Simulation summary

Q: What does PBE give for B6AlSb7 [Cm] (remark: doubtful: the gap is so narrow that the bands may be inverted)?
A: The m_h* (harmonic average over directions) is 0.222 m_e.

Q: What does PBE give for Mg2AlTaO6 [Fm-3m] (remark: doubtful)?
A: The m_h* (harmonic average over directions) is 1.438 m_e.

Task: estimate the PBE result for Ta2O5 [Pmm2] (+2% biaxial strain in the (001) plane, other dimensions held).
Answer: m_h* (harmonic average over directions) 1.910 m_e, strain energy E_s 13.03 meV per atom and average in-plane stress (tensile positive) 8.608 GPa

Task: estimate the LDA result for MgZnNBr [R3m] (at 1.5 GPa).
Answer: m_h* (harmonic average over directions) 0.673 m_e

Task: estimate the PBE result for GaAl5P6 [P3m1] (on the lattice of GaAl5As6).
Answer: m_h* (harmonic average over directions) 0.291 m_e

Experimentally, C (diamond, Fd-3m) has a hole mass of 1.1 m_e (single crystal, 1e+16 carriers per cm³, 300 K, type IIb, p-type, optical).
Q: What does LDA (VWN) give for C [Fd-3m] (-1% biaxial strain in the (001) plane)?
A: The m_h* (harmonic average over directions) is 0.343 m_e.

Q: What does PBE give for ScInN2 [R-3m] (+4.5% uniaxial strain along [1-100])?
A: The m_h* (harmonic average over directions) is 0.424 m_e, the strain energy E_s is 20.07 meV per atom and the tension-positive uniaxial stress is 11.19 GPa.

Q: What does optB86b-vdW give for Li6PAs [P-6m2] (+4.5% biaxial strain in the (10-10) plane)?
A: The m_h* (harmonic average over directions) is 0.458 m_e, the strain energy E_s is 15.79 meV per atom and the average in-plane stress (tensile positive) is 3.558 GPa.

Q: What does mBJ give for monoclinic LaBO3 (+1% uniaxial strain along [001])?
A: The m_h* (harmonic average over directions) is 1.681 m_e.

Q: What does PBEsol give for BaSrZr2O6 [Amm2] (+1.5% uniaxial strain along [010])?
A: The m_h* (harmonic average over directions) is 1.270 m_e, the strain energy E_s is 2.128 meV per atom and the tension-positive uniaxial stress is 3.315 GPa.

Task: estimate the PBEsol result for Zn5Se2Te3 [R3m].
Answer: m_h* (harmonic average over directions) 0.167 m_e

Task: estimate the RPBE result for cubic KCdF3 (remark: doubtful).
Answer: m_h* (harmonic average over directions) 1.176 m_e

Q: What does PBEsol give for ScGaAl2N4 [P3m1] (-1.5% biaxial strain in the (0001) plane, other dimensions held)?
A: The m_h* (harmonic average over directions) is 0.798 m_e, the strain energy E_s is 7.474 meV per atom and the average in-plane stress (tensile positive) is -6.884 GPa.

Q: What does PBE+D3(BJ) give for C5Si [P3m1] (+1.5% biaxial strain in the (0001) plane)?
A: The m_h* (harmonic average over directions) is 0.523 m_e.

Task: estimate the PBE result for GaHfN2F [P-6m2].
Answer: m_h* (harmonic average over directions) 0.256 m_e

Task: estimate the PBE+D3 result for rutile SnO2 [P42/mnm] (-1% uniaxial strain along [100]).
Answer: m_h* (harmonic average over directions) 1.611 m_e